Computed values

With DFT (PBEsol), we obtain for a neutral lattice vacancy in hcp Mg (space group P6_3/mmc, no. 194) (36-atom cell, from the pure elements) an E_form of 0.90 eV. In the lab, Mg (hcp, P63/mmc) shows a vacancy formation energy of 0.79 eV (one of two values listed).